crystal & symmetry & theory & calculated band gap [eV] \\
\hline
LiPS₃ & C2/m & HSE06 & 2.87 \\
Ca₂CoNi₂Al & Cmcm & PBE & 0.00 \\
Ba₂FeH₆ & Fm-3m & HSE06 & 3.33 \\
Rb₃TaS₄ & I-43m & DD-r2SCANH with spin-orbit coupling & 4.79 \\
KBaSb & Pnma & r²SCAN & 1.22 \\
NiAs-type CrSe & - & HSE06 & 0.00 \\
NiMnI₄ & R-3m & r2SCAN+rVV10 & 1.06 \\
KCdP & P6₃/mmc & r²SCAN & 0.73 \\
SrZnSi2N4 & P21 & HSE06 & 3.48 \\
LiCrSe₂ & R-3m & PBE & 0.93 \\
Co7Se8 & P-3m1 & r²SCAN & 0.00 \\
LiMn₄O₅ & C2/m & r²SCAN & 0.00 \\